Calculated properties

## baddeleyite-type HfO2, Hg_Hf center, charge -1, spin 1/2, about C1 symmetry, nucleus: Hf with 7 O at 2.01 to 2.32 Å, 4.65 Å from the atom with the most spin
HSE06 results
local spin population from Voronoi analysis: 0.002 electrons
p-orbital spin population in the atom's PAW sphere: 0.001 electrons
d-projected spin magnetization within the atom's PAW sphere: 0.002 electrons

## 4H-CSi, Mg_Si-Mg_Si complex, 4H polytype, charge +1, spin 5/2, on the hexagonal site of Si and the quasi-cubic site of Si, about Cs symmetry, nucleus: C with 3 Si at 1.85 Å and 1 Mg at 2.11 Å, 3.24 Å from the atom with the most spin
r2SCAN on HSE06 geometries results
local spin population from Voronoi analysis: 0.370 electrons